Simulation summary

## AlAs, interstitial lithium (Li_{i}) diffusion, charge state +1
DFT (r2SCAN) results
migration barrier (in all three dimensions): 0.69 eV

## BN (F-43m), beryllium–vacancy pair moving on the boron sublattice, zinc-blende, charge state -4
hybrid DFT (HSE06) results
remark: The guest and the vacancy have formal charges of one sign, so they may repel, and be kept together only by the definition
migration barrier (in all three dimensions): 3.55 eV
top of the highest hop in which the guest moves: 2.48 eV